{"formula": "IrPbTe₄", "sg": "P2/m, no. 10", "xc": "rVV10", "bulk modulus [GPa]": 49}
{"formula": "FePt₆Cd", "sg": "P4/mmm, no. 123", "xc": "SevenNet-l3i5 (machine-learned potential)", "bulk modulus [GPa]": 247}
{"formula": "V₂Mn₃CoSi₂", "sg": "R3m, no. 160", "xc": "GGA-PBEsol", "bulk modulus [GPa]": 270}
{"formula": "FeNiSn", "sg": "F-43m, no. 216", "xc": "GGA-PBEsol", "bulk modulus [GPa]": 129}
{"formula": "FePdS₂", "sg": "P-6m2, no. 187", "xc": "r²SCAN", "bulk modulus [GPa]": 95}
{"formula": "La₂GaTe", "sg": "Cmcm, no. 63", "xc": "PET-MAD-S 1.6 (machine-learned potential)", "bulk modulus [GPa]": 50}
{"formula": "W2N", "sg": "P-31m", "case": "on the lattice of Cr2N", "xc": "MACE-MPA-0 (machine-learned potential)", "bulk modulus [GPa]": 890}
{"formula": "TiMoCo₆", "sg": "Fm-3m, no. 225", "xc": "r²SCAN", "bulk modulus [GPa]": 264}